Calculated properties

LAK + defect scattering theory predicts that interstitial Pd in Pd2Si in P-62m (remark: not checked against measurements; the crystal distorts easily, so it may depend on the cell; a host atom left its site as it relaxed; may depend on the cell's size; another form has nearly the same energy) has a Tr(Δρ0)/(3c) (c → 0) of 44.3 μΩ cm per at.%.
RPBE + defect scattering theory gives the point defect Co_{Al} in Al3Nb in #139 (Al 2b site, D0_22 structure) (remark: not checked against measurements; only the initial slope, as a whole at.% may add far less; the functionals differ widely) a Tr(Δρ0)/(3c) (c → 0) of 234 μΩ cm per at.%.